Computed values

Calculations on an Ir dopant on a Pt site (next to 4 Co and 8 Cu) in Co$_{3}$Pt$_{2}$Cu$_{3}$ (P$\bar{4}$m2, no. 115) (dopant: Ir, 25%) with PBE yield a lattice constant a of 3.709 Å, a lattice constant c of 7.318 Å, a mean distance from the doped site to its 12 nearest neighbours of 2.610 Å and a change in volume per atom of -0.452 %.